Computed values

With DFT-r2SCAN, we obtain for Sn3Ge8Si (P3m1) (+4.5% shear strain between [11-20] and [0001]) an average nearest-neighbor distance of 2.493 angstrom, a shortest center-to-vertex distance in the Sn coordination polyhedron of 2.577 angstrom and a longest Sn–X distance (X = first-shell neighbor) of 2.663 angstrom.
With DFT-r2SCAN, we obtain for InGaAl2Sb4 (P-42m) a conduction-band effective mass of 0.13 mₑ.
With HSE03, we obtain for KNa2As (Pmmn) a conduction-band effective mass of 0.10 mₑ.
Calculations on Na8SF6 (R-3) (on the lattice of Ag8SF6) with DFT-PBEsol (remark: without LO-TO splitting) yield a highest-frequency Γ mode without LO–TO splitting of 381 cm-1.
Calculations on LiNbPtHg (F-43m) with LC-ωPBE yield a computed Eg (direct) of 5.509 eV.
Calculations on Mg2Hf2Zr (I4/mmm) with PET-OMAD-S (machine-learned potential) yield a formation enthalpy of 0.04 eV per atom.
Calculations on Ag3Ga (Pm-3m) with PET-OMat-S (machine-learned potential) yield a formation enthalpy of -0.02 eV per atom.
Calculations on Hf3TiO8 (C2/m) (-0.8% biaxial strain in the (001) plane) with DFT-r2SCAN yield a longest O–X distance (X = first-shell neighbor) of 2.093 angstrom and a strain component in the direction normal to (001) of 0.969 %.
With PET-OMAD-S (machine-learned potential), we obtain for Sc2ZnAl (P4/mmm) (remark: without LO-TO splitting) a highest-frequency Γ mode without LO–TO splitting of 277 cm-1.
With PET-OMat-S (machine-learned potential), we obtain for LiBaN (P4_2/mmc) a formation enthalpy of -0.41 eV per atom.
Calculations on Mg3SnS4 (P4/mmm) with HSE12s (remark: without LO-TO splitting) yield a highest-frequency Γ mode without LO–TO splitting of 321 cm-1.
With DFT-HSE06, we obtain for ZrGa2 (P6/mmm) (+4.5% shear strain between [0001] and [11-20]) a near-Fermi-level density of states (DOS, window half-width ≈ 0.2 eV) of 0.163 states/eV per atom, an energy relative to the unstrained structure of 9.469 meV per atom and a τ of 3.796 GPa.